At the PBE level, cubic Fe4HfMnO8 [#216] (remark: not the ground state; doubtful) shows a mean distance from Mn to its 4 nearest neighbours of 1.994 Å.